[r2SCAN] Mg2PtO4 (P4122, #91): formation energy per atom = -2.01 eV atom⁻¹
[r2SCANh] Ca23HfW7PoO48 (P-1, #2): net spin moment = 0.00 Bohr magnetons per atom
[HSE06] CsPa3O2N4 (P-3m1): theoretical smallest valence-to-conduction band separation at the same k-point = 2.19 eV
[HSE06, as a correction to r2SCAN+rVV10] Cd(SH)Cl(10-10) (P63mc, #186): HSE06 ionization potential = 6.72 eV, hybrid-functional (HSE06) electron affinity at the most stable facet = 3.05 eV